Calculated properties

Formula, Symmetry, Case, Method, Result, experiment
TaMo2, P-3m1, -, PET-MAD-S 1.6 (machine-learned potential), energy of formation -0.10 eV per atom, -
ordered Ga0.25Al0.75As, P-4m2, -, GGA-PBEsol, bulk modulus 72 GPa, -
LiRuAl2, Fm-3m, -, GGA-PBEsol, bulk modulus 132 GPa, -
hcp Ag, P63/mmc, -, GGA-PBEsol, elastic Debye temperature 237.6 K, "Ag (Fm-3m): Debye temperature = 220 K (approximate, rounded value)"
ZrCu2Zn, Fm-3m, -, GGA-PBEsol, elastic constant C44 64.54 GPa; Poisson's ratio (Hill average) 0.350; longitudinal speed of sound in a polycrystal 4.944 km/s; transverse speed of sound in a polycrystal 2.376 km/s; elastic Debye temperature 327.0 K, -
In4P3As, P-4m2, -, GGA-PBEsol, density 4.992 g/cm³; mean distance to the nearest neighbour 2.561 Å; lattice constant a 4.197 Å; lattice constant c 11.84 Å; mean distance from the In site to its 4 nearest neighbours 2.568 Å, -
anti-CdI2-type Ag2F, -, uniaxially strained by -1% along [1-100], GGA-PBEsol, resistivity at 300 K 13.7 μΩ cm, "unstrained Ag2F (P-3m1): resistivity = 90.9 μΩ cm (in the basal plane, 295 K, conductivity, along metallic layers)"
berndtite (SnS2), P-3m1, under biaxial strain of -2% in the (0001) plane, PBE+D3(BJ), volume 22.0 Å³ per atom, -
ordered Sc0.25In0.5Al0.25N, Cmmm, -, GGA-PBEsol, bulk modulus 203 GPa, -
B2 MgAg, Pm-3m, -, GGA-PBE, "density of states within about 0.2 eV of the Fermi level 0.288 states/eV per atom; mean Fermi velocity 12.63 10⁵ m/s; Drude plasma energy (mean over directions) 8.418 eV; resistivity times mean free path, ρλ (mean over directions) 9.263 10⁻¹⁶ Ω m²", -
LaYO3, R-3c, -, r²SCAN, volume 15.4 Å³ per atom, -
GeSi3, P3m1, -3% biaxial strain in the (0001) plane, GGA-PBEsol, shear modulus (Hill average) 60.61 GPa; Young's modulus (Hill average) 152.8 GPa; elastic constant C11 202.9 GPa; elastic constant C12 68.05 GPa; elastic constant C13 47.69 GPa; elastic constant C33 223.8 GPa, -
Cu2Al3, P-3m1, under biaxial strain of +2% in the (0001) plane, EAM (force field), volume 14.1 Å³ per atom, -
O3-NaCoO2, -, under biaxial strain of +1% in the (0001) plane, GGA-PBEsol, "energy relative to the unstrained cell 1.954 meV/atom; mean in-plane stress, positive in tension 3.644 GPa", -
Au3Pb, Pm-3m, -, PET-OMAD-S (machine-learned potential), lowest optical phonon at the zone centre (negative if imaginary) 43.44 cm⁻¹, -
AuAg2Pd, P-6m2, -, PET-OMat-S (machine-learned potential), bulk modulus 116 GPa, -